First-principles data

When Ta2Cr2O11 (space group R-3m) is calculated with LDA+U (remark: doubtful), the hole mass (harmonic mean over directions) is 2.061 m_e. When a neutral vacant S site (Va(S)) (site 1 of 2) in SSnTe (space group R3m, No. 160) (pure-element reservoirs, 24-atom supercell) is calculated with hybrid DFT (HSE06) (remark: doubtful: it includes the strain energy of another functional's geometry), the formation energy is 1.12 eV. When a Li substitutional on Ag (Li(Ag)) in AgCu3 (space group R-3m, No. 166) (12.5% Li-doped) is calculated with DFT (r2SCAN), the density of states within about 0.4 eV of the Fermi level is 0.263 states/eV per atom. When Cs2F4O2Te (space group C2/m, No. 12) is calculated with SevenNet-l3i5 (machine-learned potential), the lowest optical phonon at the zone centre (negative if imaginary) is 33.94 cm⁻¹. When the (100) surface of KCaAs (space group P4/nmm) (7.6 Å film) is calculated with DFT (r2SCAN), the ionization potential is 3.56 eV. When a neutral vacant Mg site (Va(Mg)) (10-fold site) in Ba2Mg17 (space group R-3m, No. 166) (Ba-rich case, periodic cell with 38 atoms) is calculated with DFT (r2SCAN), the formation energy is 1.02 eV. When an Ag substitutional on As (Ag(As)) in cadmium diarsenide (space group I4_122, No. 98) (1 out of 16) is calculated with DFT (PBEsol), the calculated widest gap near the Fermi level is 0.288 eV and the calculated gap between filled and empty levels is 0.288 eV. In the lab, undoped CdAs2 (I4122) shows a band gap of 1.0 eV (298 K). We ran DFT (PBEsol) on a Mo substitutional on W (Mo(W)) in bismuth tungstate (space group Aea2, No. 41) (1 out of 4) and found that its calculated widest gap near the Fermi level is 1.925 eV and its calculated gap between filled and empty levels is 1.925 eV.